formula, symmetry, system, theory, M_tot(with vacancy) − M_tot(pristine) [μB]
K2Ni2TeO6, C2/m, neutral O monovacancy (V_O), r2SCAN+U, 0.00